Computed values

the study of a defect (r2SCAN, against HSE06's band edges) run on calcium-ferrite-type CaGa2O4, Cu(Ga) defect finished: defect formation energy at mid-gap under the most favorable growth conditions = 0.63 eV
the study of a defect (r2SCAN+rVV10, against HSE06's band edges, with one trapped carrier's self-interaction removed) run on Al2GeI8 (C2/m), Be(Al) defect finished: defect formation energy at mid-gap under the most favorable growth conditions = 0.18 eV
the study of a defect (r2SCAN, against HSE06's band edges) run on Al5Sc3O12 (Ia-3d), Va(O) defect finished: defect formation energy at mid-gap under the most favorable growth conditions = -0.96 eV
the study of a defect (r2SCAN, against HSE06's band edges) run on alumotantite (aluminium tantalate), O(i) defect finished: defect formation energy at mid-gap under the most favorable growth conditions = 3.82 eV, midgap interstitial formation energy E_form relative to the elemental phase = 2.72 eV, mid-gap defect formation energy minimised over sites and allowed chemical potentials = 3.82 eV
the study of a defect (r2SCAN+rVV10, against HSE06's band edges) run on Bi2OS2 (P4/nmm), interstitial Cu finished: defect formation energy at mid-gap under the most favorable growth conditions = 0.15 eV, midgap interstitial formation energy E_form relative to the elemental phase = 0.09 eV
the study of a defect (r2SCAN, against HSE06's band edges) run on alpha-quartz silicon dioxide, Cu(i) defect finished: defect formation energy at mid-gap under the most favorable growth conditions = 2.29 eV, midgap interstitial formation energy E_form relative to the elemental phase = 2.29 eV
the study of a defect (r2SCAN, against HSE06's band edges) run on HgCuAgGeTe4 (I-4), F(i) defect finished: defect formation energy at mid-gap under the most favorable growth conditions = 1.21 eV, midgap interstitial formation energy E_form relative to the elemental phase = -2.06 eV
the study of a defect (r2SCAN, against HSE06's band edges) run on body-centered tetragonal niobium dioxide (I41/a), Ga(i) defect finished: defect formation energy at mid-gap under the most favorable growth conditions = 2.67 eV, midgap interstitial formation energy E_form relative to the elemental phase = 2.63 eV